Calculated properties

AgAuCuVTe4 (P222) / r2SCAN (remark: without LO-TO splitting) / highest zone-center phonon frequency: 271 cm⁻¹
AuAlSe2 (No. 166) / HSE06 / calculated smallest direct gap: 2.638 eV
InGaS2 (No. 160) / rVV10 / calculated smallest direct gap: 0.592 eV
CaMg3Se4 (Cm) / HSE06 / calculated smallest direct gap: 3.484 eV
ZrTaSi2O7 (No. 5) / PBEsol (remark: doubtful: a missing or small moment may come from starting with too little spin, or none) / density of states within about 0.4 eV of the Fermi level: 0.253 states/eV per atom
Zn2SSe (No. 122) / PBEsol / highest zone-centre vibration of the computed cell: 314.0 cm⁻¹
β-zirconium monosilicide (No. 63), biaxial ε∥ = +2%, (010) plane / HISS / density of states within about 0.2 eV of the Fermi level: 0.222 states/eV per atom / energy relative to the unstrained cell: 15.54 meV/atom / mean in-plane stress, positive in tension: 6.870 GPa
VCu3 (Pm-3m), on the lattice of VIr3 / HSE06 / density of states within about 0.2 eV of the Fermi level: 0.274 states/eV per atom / spin polarisation near the Fermi level: -20.82 % / largest spin moment on one atom: 2.787 μB
platinum (No. 194) / PET-OMAD-S (machine-learned potential) / energy relative to the fcc structure: 32.38 meV/atom
TaTi3CN3 (No. 99) / PET-OMat-S (machine-learned potential) / bulk modulus: 274 GPa
KLi2Sb (Pmmn) / PBEsol+D3 / hole mass (harmonic mean over directions): 0.340 m_e
BaGaAs (No. 156) / PET-OMAD-S (machine-learned potential) / formation energy: -0.72 eV per atom
CuCdI3 (No. 12) / HSE06+D3(BJ) / volume: 31.4 Å³ per atom
BeHgMg2S4 (No. 160) / PBEsol / elastic constant C13: 46.78 GPa / elastic constant C33: 130.5 GPa / elastic constant C44: 14.08 GPa / Poisson's ratio (Hill average): 0.369 / longitudinal speed of sound in a polycrystal: 4.762 km/s / transverse speed of sound in a polycrystal: 2.172 km/s
SrCu2O2 (No. 141), +1.6% [110] uniaxial strain, lateral dimensions fixed / r2SCAN / lowest optical phonon at the zone centre (negative if imaginary): 57.69 cm⁻¹ / mean electronic relative permittivity: 5.508 / long-wavelength refractive index (mean over directions): 2.347
IrRhIn2 (No. 47) / PET-MAD-S 1.6 (machine-learned potential) (remark: doubtful: it relaxed to a cell whose proportions differ from the given one's by over 8%; without LO-TO splitting) / highest zone-center phonon frequency: 194 cm⁻¹